GGA-PBEsol gives Ca2AsBr in No. 166 an isotropically averaged refractive index n(λ → ∞) of 2.505.